Computed values

ordered Si0.5Ge0.25Sn0.25 (P3m1, trigonal), (11-20) surface plane, 4.1 Å film, hydrogen-capped | PBE | conduction band minimum below the vacuum level 2.75 eV
Al2As2InP (Imm2, orthorhombic), (100) surface plane, 6.1 Å film | HSE06 | conduction band minimum below the vacuum level 4.68 eV
beta-Si3N4 (P63/m), (0001) surface, 4.4 Å film | PW91 | conduction band minimum below the vacuum level 4.68 eV; vs experimental value: Si3N4 (amorphous): electron affinity = 2 eV
AsGa3P2 (Imm2, orthorhombic), (010) surface plane, 5.8 Å film | PBE+SOC | conduction band minimum below the vacuum level 4.94 eV